Formula  Space group  Theory  Remark  B_0 [GPa]
Ba4Mg3  I4/mmm  MACE-MPA-0 (machine-learned potential)  -  15
LaBiPbSnO6  #146  DFT-r2SCAN  -  85
B5N3As2  #8  MACE-MPA-0 (machine-learned potential)  doubtful: it relaxed to a cell whose proportions differ from the given one's by over 8%  203
BaSrCu2Ge6  #38  DFT-HSE06  -  65
Mg3Y3CuGe2  #189  PET-MAD-S 1.6 (machine-learned potential)  -  65
ZnCd3SSe2Te  #38  PET-OMAD-S (machine-learned potential)  -  50
TaV2Ge6  #21  MACE-MPA-0 (machine-learned potential)  -  170
LaRhAgGa2  #129  PET-OMAD-S (machine-learned potential)  -  81
YScSi3Ge3  #12  PET-OMat-S (machine-learned potential)  -  79
Ba2Mg2BiSbH2  #11  DFT-r2SCAN  -  32
WRuNi2  #123  DFT-r2SCAN  -  288
Nb8CN4  #123  PET-MAD-S 1.6 (machine-learned potential)  -  237
BaSrAl4Ge4  #65  DFT-PBEsol  -  51
La2CoRh3Pt6  #12  SevenNet-0 (machine-learned potential)  not the ground state  162
CuGa2PS2  #119  DFT-PBEsol  -  86
BeZnCuGaS4  I-4  PET-MAD-S 1.6+D3(BJ) (machine-learned potential)  -  86
Fe3CoPtNi5  Pm  MACE-MPA-0 (machine-learned potential)  -  201
Ca3Pd4Bi2  #12  DFT-PBEsol  -  62
LaAgGa2  Cmcm  DFT-HSE06  -  67
Ba2Sn2S3O3  #69  SevenNet-l3i5 (machine-learned potential)  -  77
Mg5BeNiO8  #71  DFT-HSE06  -  161
V12GaCoRh2  #202  MACE-MPA-0 (machine-learned potential)  -  168
SrMg2F6  #162  DFT-PBEsol  -  72
Ta2Ru3Rh3  #6  MACE-MPA-0 (machine-learned potential)  -  301
Ca3CuIn3Si2  #189  PET-OMat-S (machine-learned potential)  -  51
W4PtCuAl10  #139  DFT-HSE06  -  172
ZrTi2AgN  #123  DFT-PBEsol  -  172
Ba4MgZnBi4  #23  PET-OMat-S (machine-learned potential)  -  27
Zr8ZnCd3O2  #1  SevenNet-0 (machine-learned potential)  doubtful: it relaxed to a cell whose proportions differ from the given one's by over 8%  73
HfV6Sn6  #191  DFT-PBEsol  -  140
Sb2SnTeSe4  #1  SevenNet-l3i5+D3(BJ) (machine-learned potential)  -  11
Mg2Ge2SbAs3  #5  PET-OMat-S+D3(BJ) (machine-learned potential)  -  52